Computed values

When HfS2:Re (space group P-3m1) with Re substituting 2.08% of Hf, [Re_Hf] = 3.1×10²⁰ cm⁻³ (bulk layered crystal, periodic array of neutral dopants, at the undoped r2SCAN+rVV10 lattice, no spin-orbit coupling) is calculated with TASK on r2SCAN+rVV10 geometries (remark: not checked against measurements), the minority-spin energy shift of the lowest split CBM component (doped minus undoped) is -0.113 eV, the minority-spin spectral weight of the lowest CBM sublevel is 52 %, the doping-induced conduction-band-edge shift ΔEc for the second-lowest split component (minority spin) is 0.056 eV and the spectral weight of the second-lowest minority-spin level derived from the conduction-band edge is 42 %.
When Cr on Al's site in wurtzite AlN in P63mc (net spin 2 μB at charge +1 and 3 μB at charge 0) is calculated with HISS (remark: this method missed its lab check), the E(+/0) - E_VBM is 2.59 eV and the E_CBM - E(+/0) is 4.03 eV.
We ran ωB97M-V/SMD//B3LYP-D4 with no outer waters on the reaction of [Pt(NH3)(OH)4(H2O)] with NH3 in water to give [Pt(NH3)2(OH)4] and H2O (remark: not checked against measurements, and ωB97M-V/SMD's mean absolute error on binding constants is 9.3 log units) and found that its log K at 25 °C is 12.6 and its standard molar Gibbs energy of reaction at 25 °C is -72.2 kJ mol⁻¹.
We ran r2SCAN+rVV10//rev-vdW-DF2 on Ni(CH2CCH2)* on SiCl-precovered Ni-terminated δ-Ni2Si(100) (cell axes ordered b < a < c, 8.6 SiCl per nm²) (1.05 nm² cell) (remark: the same calculation in rev-vdW-DF2 missed its lab check on clean surfaces; the layer has a lower arrangement that the search missed; it binds differently on the clean surface) and found that its shift in adsorption energy vs. the clean surface (positive if weaker) is 2.57 eV.
We ran HSE06-D3(BJ)//r2SCAN+rVV10 on the etch step H2O2(g) → H2O (near the surface, with no covalent bond to it) + O (on the site's neighbour Si and a further Si), with the surface's Si-Si parted (the first reaction of H2O2 near the Si-Si back bond of (*Si)2(*SiH)SiH; biaxially strained by +2%) on H-Si(100) surface (2×1, 1 H on each dimer atom) (1.23 nm² cell) (remark: r2SCAN+rVV10 missed its lab check on barriers; another bond may react more easily) and found that its activation barrier relative to the adsorbed reactants is 1.10 eV, its relative TS energy (separated reactants = 0) is 0.83 eV, its reverse activation energy is 5.80 eV and its effective barrier (largest energy rise from an earlier to a later state along the pathway) is 1.10 eV.
We ran RPBE + harmonic transition-state theory on rescaled r2SCAN geometries and vibrations on a single O atom inserted into amorphous W2C (mean over cells, no tunneling) (remark: not checked against measurements; an unconverged hop may be higher; a most stable site has a host atom moved to another place, and a lower one may have been missed; for H in metallic glasses such barriers are mostly above the measured ones; a learned potential made the glass; may be off by several orders of magnitude) and found that its log10 diff. coeff. (m²/s) at 25 °C is -51.1, its log10 diff. coeff. (m²/s) at 100 °C is -42.2 and its log10 diff. coeff. (m²/s) at 400 °C is -26.3.
When the Co_B defect in BN in F-43m (neutral, 2 unpaired electrons) is calculated with HSE (remark: rough, as its electronic state depends on the k-points), the Co–N distance to the 4 nearest N neighbors is 1.77 Å.
We ran r2SCAN with semicore states on an O atom (bonded to 1 In and 2 Zn at 1.82 to 2.14 Å) in amorphous InGaZnO_x (In/Ga/Zn molar ratio 1/1/2) (defect-free, quenched sample 8) (remark: such values missed their lab check; a learned potential made the glass) and found that its ¹⁷O QCC (C_Q) is 3.83 MHz.